Within SevenNet-0 (machine-learned potential), monoclinic Mn₃NiTe₄ in No. 10 is found to have a shear modulus (VRH average) of 21.92 GPa and a Young's modulus (Voigt–Reuss–Hill average) of 57.70 GPa.